First-principles data

When Sb substituting for Sn in PbSnS2 (space group R-3m) (1 in 7) is calculated with r2SCAN, the cell length a is 4.156 Å, the c is 20.54 Å, the average of the 6 shortest interatomic distances from the doping site is 2.807 Å and the volumetric strain based on volume per atom is -0.086 %.
When the Sr$_{2}$Cu$_{2}$CoO$_{2}$Se$_{2}$ (1 0 0) surface (space group #139) (7.8 Å thick film) is calculated with HSE06 (remark: doubtful), the calculated bandgap energy is 1.13 eV.
We ran HSE06 on Hf substituting for Nb (site 2 of 3) in ZrNb5C5 (space group P-1) (1 in 15) (remark: doubtful: it includes the strain energy of another functional's geometry) and found that its energy of substitution is -0.42 eV.
We ran PBEsol+D3(BJ) on the antiferroelectric KCN (0 0 1) surface (5.3 Å thick film) and found that its electron affinity (EA) is 1.10 eV.